Simulation summary

Crystal; Space group; Functional; Result
rhombohedral RbPt4O8; #166; r2SCAN; "nearest neighbours (Pt–O) 2.03 Å; nearest neighbours (Rb–O) 2.98 Å"
orthorhombic Ca3Al2P4; #58; r2SCAN; "nearest neighbours (Al–P) 2.36 Å; nearest neighbours (Ca–P) 2.84 Å"
Tl3(SO4)F; P-43m; r2SCAN; "nearest neighbours (S–O) 1.49 Å; nearest neighbours (Tl–F) 2.79 Å"
rhombohedral Ce6PaO12; #148; r2SCAN+U; "nearest neighbours (Pa–O) 2.19 Å; nearest neighbours (Ce–O) 2.31 Å"
orthorhombic CaIrGa4; #51; r2SCAN; "nearest neighbours (Ir–Ga) 2.38 Å; nearest neighbours (Ca–Ir) 2.96 Å"
monoclinic CuMn(SeO4)2; #12; r2SCAN+U; "nearest neighbours (Se–O) 1.61 Å; nearest neighbours (Cu–O) 1.89 Å; nearest neighbours (Mn–O) 2.18 Å"
orthorhombic Ba2YMgTe5; #36; r2SCAN+rVV10; "nearest neighbours (Mg–Te) 2.72 Å; nearest neighbours (Y–Te) 3.01 Å; nearest neighbours (Ba–Te) 3.43 Å"
TmMnGe; P-62m; r2SCAN; "nearest neighbours (Mn–Ge) 2.63 Å; nearest neighbours (Tm–Ge) 2.89 Å"